Simulation summary

[r²SCAN+rVV10] Tl2AgBSe4 [P-1]: ΔHf = -0.25 eV per atom
[DFT (r2SCAN)] KInAt4 [I222]: ΔHf = -0.83 eV per atom
[r²SCAN+rVV10] ordered TiNI0.5Cl0.5 [P2/c]: theoretical density = 4.05 g/cm³, E_compound − E_competing phases = -7 meV per atom, cohesive energy per atom = 5.34 eV per atom
[DFT (r2SCAN)] A15 Mo3Ge: shear modulus of elasticity = 127 GPa, Young's modulus = 327 GPa